Calculated properties

At the DFT-LDA level, $\mathrm{Br_{C}}$ in AgNCO (space group P2$_1$/m) (on 1 of 8 sublattice sites) shows a net spin magnetic moment per cell of 1 Bohr magnetons and a largest on-site spin moment of 0.344 Bohr magnetons. At the LDA+U level, $\mathrm{Mn_{Ca}}$ in Ca$_2$SnO$_4$ (space group Pbam) (on 1 of 8 sublattice sites) shows a net spin magnetic moment per cell of 5 Bohr magnetons and a largest on-site spin moment of 4.560 Bohr magnetons. According to AK13, $\mathrm{Si_{Ga}}$ (site 3 of 3) in Ga$_5$AlP$_6$ (space group P$\bar{4}$m2) (on 1 of 20 sublattice sites) (remark: doubtful) has a net spin magnetic moment per cell of 0.496 Bohr magnetons and a largest on-site spin moment of 0.070 Bohr magnetons. At the r²SCAN+rVV10 level, neutral $\mathrm{v_{Zn}}$ (site 3 of 7) in ordered Mg$_{0.125}$Zn$_{0.875}$O (space group Cm) (32 atoms per supercell) shows a net spin magnetic moment per cell of 1.964 Bohr magnetons and a largest on-site spin moment of 0.402 Bohr magnetons. At the revTPSS level, $\mathrm{Rh_{Ta}}$ in ferroelectric LiTaO$_3$ (space group R3c) (on 1 of 8 sublattice sites) shows a net spin magnetic moment per cell of 2 Bohr magnetons and a largest on-site spin moment of 0.997 Bohr magnetons. According to EV93, $\mathrm{S_{Cl}}$ in FrCdCl$_3$ (space group P6$_3$/mmc) (on 1 of 18 sublattice sites) has a net spin magnetic moment per cell of 1.001 Bohr magnetons and a largest on-site spin moment of 0.535 Bohr magnetons. According to DFT (PBEsol), Ir substituting for Si in chalcopyrite CdSiAs2 (space group I-42d) (1 in 8) (remark: doubtful) has a net spin magnetic moment per cell of 0.379 Bohr magnetons and a largest on-site spin moment of 0.119 Bohr magnetons. At the DFT (PBEsol) level, $\mathrm{Ni_{Ag}}$ in chalcopyrite AgGaTe$_2$ (on 1 of 8 sublattice sites) shows a net spin magnetic moment per cell of 0.925 Bohr magnetons and a largest on-site spin moment of 0.516 Bohr magnetons. According to optPBE-vdW, neutral $\mathrm{F_{i}}$ in AlSeO$_4$F (space group P$\bar{1}$) (28 atoms per supercell) has a net spin magnetic moment per cell of 1 Bohr magnetons and a largest on-site spin moment of 0.527 Bohr magnetons. At the DD-RSH-CAM level, neutral $\mathrm{v_{Ag}}$ (site 2 of 2) in ordered AgGa$_{0.5}$Al$_{0.5}$O$_2$ (space group I$\bar{4}$) (32 atoms per supercell) shows a net spin magnetic moment per cell of 1 Bohr magnetons. At the DFT-LDA level, $\mathrm{Re_{Mo}}$ (next to 3 S and 3 Se) in MoSSe (space group P3m1) (on 1 of 12 sublattice sites) (remark: doubtful) shows a net spin magnetic moment per cell of 0.000 Bohr magnetons and a largest on-site spin moment of 0.000 Bohr magnetons. According to DFT (PBEsol), vanadium replacing Ti in L21 TiCu$_2$Al (x_V = 25%) (remark: doubtful) has a net spin magnetic moment per cell of 1.99 Bohr magnetons. According to r²SCAN+rVV10, $\mathrm{H_{O}}$ in zircon-type BiVO$_4$ (on 1 of 24 sublattice sites) has a net spin magnetic moment per cell of 1 Bohr magnetons and a largest on-site spin moment of 0.684 Bohr magnetons. According to DFT (PBEsol), neutral $\mathrm{H_{i}}$ in LuCr$_4$Al$_8$ (space group I4/mmm) (26 atoms per supercell) (remark: doubtful) has a net spin magnetic moment per cell of 1.304 Bohr magnetons. At the DFT-LDA level, $\mathrm{Cu_{Mn}}$ in Mn$_2$GeBr$_6$ (space group C2/m) (on 1 of 8 sublattice sites) (remark: doubtful: the moment doesn't fit the electron count, so bands are partly filled on this k-mesh) shows a net spin magnetic moment per cell of 35.81 Bohr magnetons and a largest on-site spin moment of 4.755 Bohr magnetons. At the r²SCAN+D3(BJ)-ATM level, $\mathrm{In_{V}}$ in MgVO$_3$ (space group Cmcm) (on 1 of 6 sublattice sites) shows a net spin magnetic moment per cell of 4 Bohr magnetons and a largest on-site spin moment of 0.765 Bohr magnetons. According to DFT-LDA, $\mathrm{Mn_{Ag}}$ (5-fold site) in triclinic Ag$_2$Mo$_2$O$_7$ (on 1 of 8 sublattice sites) (remark: doubtful: the moment doesn't fit the electron count, so bands are partly filled on this k-mesh) has a net spin magnetic moment per cell of 4.728 Bohr magnetons and a largest on-site spin moment of 4.575 Bohr magnetons. At the DFT (PBEsol) level, neutral $\mathrm{v_{Si}}$ in WMn$_2$Si (space group P4/mmm) (32 atoms per supercell) (remark: doubtful: the moment doesn't fit the electron count, so bands are partly filled on this k-mesh) shows a net spin magnetic moment per cell of 2.982 Bohr magnetons and a largest on-site spin moment of 0.313 Bohr magnetons. At the DFT (PBEsol) level, Mn substituting for Ni (site 1 of 2) in alpha-NiMoO4 (space group C2/m) (1 in 4) (remark: doubtful: the moment doesn't fit the electron count, so bands are partly filled on this k-mesh) shows a net spin magnetic moment per cell of 10.77 Bohr magnetons and a largest on-site spin moment of 4.053 Bohr magnetons. According to DFT (r2SCAN), $\mathrm{Te_{Cl}}$ (next to 1 Na and 1 Sc) in NaScIn$_2$Cl$_6$ (space group R3) (on 1 of 18 sublattice sites) (remark: doubtful) has a net spin magnetic moment per cell of 0.333 Bohr magnetons and a largest on-site spin moment of 0.103 Bohr magnetons. At the mBEEF level, the neutral H self-interstitial in Cs<sub>3</sub>H<sub>5</sub>Mn (space group I4/mcm) (36-atom cell) shows a net spin magnetic moment per cell of 19 Bohr magnetons and a largest on-site spin moment of 4.345 Bohr magnetons. At the DFT (PBEsol) level, $\mathrm{Sb_{Se}}$ (4-fold site) in RbAgSe$_3$ (space group C2/c) (on 1 of 18 sublattice sites) shows a net spin magnetic moment per cell of 1 Bohr magnetons and a largest on-site spin moment of 0.260 Bohr magnetons. At the DFT (PBEsol) level, $\mathrm{Zr_{Ca}}$ in powellite (CaMoO$_4$) (on 1 of 4 sublattice sites) (remark: doubtful: the moment doesn't fit the electron count, so bands are partly filled on this k-mesh) shows a net spin magnetic moment per cell of 1.708 Bohr magnetons and a largest on-site spin moment of 0.437 Bohr magnetons. According to DFT (r2SCAN), S substituting for Cl in a sheet of WO2Cl2 (25% S) has a net spin magnetic moment per cell of 1 Bohr magnetons and a largest on-site spin moment of 0.659 Bohr magnetons. At the DFT (r2SCAN) level, $\mathrm{Pb_{Ga}}$ in Fe$_4$Ir$_2$GaGe (space group P$\bar{4}$m2) (on 1 of 4 sublattice sites) (remark: doubtful) shows a net spin magnetic moment per cell of 45.25 Bohr magnetons. According to DFT (PBEsol), $\mathrm{Mo_{Nb}}$ (site 2 of 2) in MgGeNb$_2$O$_8$ (space group Cm) (on 1 of 8 sublattice sites) has a net spin magnetic moment per cell of 1 Bohr magnetons. At the DFT (PBEsol) level, a neutral F vacancy (site 1 of 3) in ScMnF5 (space group C2/c) (28-atom cell) shows a net spin magnetic moment per cell of 19 Bohr magnetons and a largest on-site spin moment of 4.240 Bohr magnetons. According to DFT (PBEsol), a neutral Ga-on-Te antisite in ZnInGaSe3Te (space group P1) (35-atom cell) has a net spin magnetic moment per cell of 1 Bohr magnetons and a largest on-site spin moment of 0.143 Bohr magnetons. According to DFT (PBEsol), a neutral Hf vacancy in La2Hf3O9 (space group I23) (28-atom cell) has a net spin magnetic moment per cell of 4 Bohr magnetons and a largest on-site spin moment of 0.653 Bohr magnetons. At the r²SCAN+D3(BJ)-ATM level, $\mathrm{Cd_{Al}}$ in BaAlBO$_3$F$_2$ (space group P$\bar{6}$2c) (on 1 of 6 sublattice sites) shows a net spin magnetic moment per cell of 1 Bohr magnetons and a largest on-site spin moment of 0.155 Bohr magnetons. According to SCAN+rVV10, neutral $\mathrm{v_{Cl}}$ (3-fold site) in α-Y$_2$NCl$_3$ (24 atoms per supercell) has a net spin magnetic moment per cell of 1.004 Bohr magnetons and a largest on-site spin moment of 0.170 Bohr magnetons. According to AM05, Ga substituting for Pb in α-PbO2 (space group Pbcn) (1 in 8) (remark: doubtful) has a net spin magnetic moment per cell of 0.000 Bohr magnetons and a largest on-site spin moment of 0.000 Bohr magnetons.